When the elementary step BOH* + * → OH* + B* on Ru(0001) is calculated with rev-vdW-DF2, the B-O distance in the transition state (breaking bond) is 2.03 Å, the magnitude of the transition state's imaginary frequency (rigid slab) is 309 cm-1, the net Bader charge on the adsorbate in the transition state is -0.31 e and the zero-point correction to the forward barrier is -0.03 eV.